Calculated properties

(010) surface of non-polar orthorhombic (Pbcn) ZrO2, bare, lowest termination found; r2SCAN+rVV10 (remark: not checked against measurements; the Pbcn crystal isn't quite a minimum); surface energy 2.83 J/m²